We ran r²SCAN on the (112) tetragonal NbPd$_6$Al surface in P4/mmm and found that its work function is 4.89 eV.